We ran r2SCAN meta-GGA on orthorhombic CaMg₂Hg in Cmcm and found that its net magnetization is 0.00 μ_B/atom. We ran DFT (PBEsol) on tetragonal LaGaSiO in P4/nmm and found that its net magnetization is 0.00 μ_B/atom. When LiCdPS4 in I-4 is calculated with r2SCAN meta-GGA, the net magnetization is 0.00 μ_B/atom. When triclinic Si₇PH₇ in P1 is calculated with r2SCAN+rVV10, the net magnetization is 0.00 μ_B/atom. When orthorhombic RbVB₂O₆ in Pna2₁ is calculated with r2SCAN meta-GGA, the net magnetization is 0.00 μ_B/atom. When rhombohedral ScAlO₃ in R-3 is calculated with r2SCAN meta-GGA, the net magnetization is 0.00 μ_B/atom. We ran r2SCAN meta-GGA on Hf3AuN in Pm-3m and found that its net magnetization is 0.00 μ_B/atom. We ran HSE06 hybrid DFT on cubic Li₂InSb in Fm-3m and found that its net magnetization is 0.00 μ_B/atom. We ran r2SCAN meta-GGA on monoclinic Na₂Zn₂O₃ in P2₁/c and found that its net magnetization is 0.00 μ_B/atom. When rhombohedral K₂Na₃LiSb₂ in R3m is calculated with r2SCAN meta-GGA, the net magnetization is 0.00 μ_B/atom. We ran r2SCAN+U+rVV10 on rhombohedral MgMnBr₄ in R-3m (remark: the magnetic order is undecided) and found that its net magnetization is 0.83 μ_B/atom. We ran r2SCAN+rVV10 on tetragonal BaNi₂P₂ in I4/mmm and found that its net magnetization is 0.00 μ_B/atom. We ran r2SCAN meta-GGA on Mg2Tl in I41/amd and found that its net magnetization is 0.00 μ_B/atom. We ran DFT (PBEsol) on trigonal CaSn₆Te₂ in P-3m1 and found that its net magnetization is 0.00 μ_B/atom. When cotunnite-type ZrO₂ in Pnma is calculated with PBE0, the net magnetization is 0.00 μ_B/atom. We ran r2SCAN+rVV10 on CsCl-type RbF and found that its net magnetization is 0.00 μ_B/atom.